Calculated properties

- magnesium indium telluride (space group Pmn21): a search for surface states (r2SCAN+rVV10) theoretical surface electronic gap from a semilocal exchange-correlation functional 1.18 eV
- Mg2GaB (space group P-3m1), (0001) surface: DFT-r2SCAN work function 3.98 eV
- Ti2Sn (space group P63/mmc): DFT-r2SCAN bulk modulus 122 GPa
- KSc3Zr2S6 (space group P-3m1): DFT-r2SCAN V/N 19.3 Å^3/atom
- Sc4Mo12N21 (space group Cm): DFT-PBEsol V/N 10.2 Å^3/atom
- Bi2(SO4)2(S2O3) (space group Cc): derived from HSE06, and from the study of self-trapping (r2SCAN, with the carrier's self-interaction removed), with any spin-orbit correction theoretical E_g (incl. any SOC shift) − STH level depth 1.19 eV
- Cu3Sn (space group P-3m1): r2SCAN+rVV10 formation energy from the elements 0.10 eV per atom; vs measured: Cu3Sn (phase not stated): formation enthalpy = -30.1 kJ/mol
- manganese(IV) oxide (space group Pbca), element: O: DFT-r2SCAN energy to create one oxygen vacancy on a crystal facet 1.58 eV